Computed values

Within CCSD(T)//PBE0-D3(BJ), the gas-phase reaction [Al(NHMe)3]2 → 2 Al(NHMe)3 (remark: not checked against measurements) is found to have a dissociation enthalpy ΔH at 298 K of 220.9 kJ mol⁻¹.

Within r2SCAN on HSE06 geometries, a defect pair of arsenic incorporated on the silicon sublattice and a carbon vacancy in 4H-silicon carbide in P63mc (4H polytype, charge +2, spin 1/2, on the hexagonal site of C and the hexagonal site of Si, about C3v symmetry, nucleus: Si with 4 C at 1.87 to 1.90 Å, 3.15 Å from the atom with the most spin, mean of 3 alike) is found to have a N↑ − N↓ in the atom's Voronoi cell of 0.012 electrons.

Si-terminated C54 TiSi2(010) with one adsorbed C atom per cell (cut with its top layer 0.72 Å above the next (Ti) layer, 163 Å² surface cell, with a the shortest axis and c the longest) was studied in r2SCAN + Boltzmann transport (remark: this method missed its lab check on pure metals; the bare face reconstructs in this cell), where its 1 - p (0 for a specular surface) equals 0.718, its Δρ·d per surface, thick-film limit, averaged over current directions equals 13.90 μΩ cm nm, its dρ/d(1/t) per surface in the thick-film limit, J ∥ [100] equals 13.33 μΩ cm nm, its dρ/d(1/t) per surface in the thick-film limit, J ∥ [001] equals 14.48 μΩ cm nm, its diffuse electron scattering cross section per defect equals 46.7 Å² and its rise in ρd above the clean-surface value, normalised to one defect per nm² equals 9.03 μΩ cm nm.

Se on O's site in ZnInGaO4 in R3m (ordered model, (1 Ga + 3 Zn)-coordinated O site, neutral, 1e20 defects/cm³, 300 K, relaxation-time approximation) was studied in PBEsol (partly with r2SCAN force constants) + T-matrix and Boltzmann transport (remark: the same calculation in r2SCAN missed its lab check; the real, disordered material conducts heat much less well), where its 50% accumulation frequency of the lattice thermal conductivity equals 1.3 THz and its phonon mean free path ℓ at which the normalised accumulated κ is 50% equals 230 nm.